Simulation summary

MoSSe (P-3m1, No. 164), +3% [0001] uniaxial strain by PBE+D3(BJ) → static dielectric constant 13.2
strontium chromium rhenium oxide (Sr2CrReO6) (Fm-3m, No. 225) by DFT-PBEsol (remark: doubtful) → formation energy -2.39 eV/atom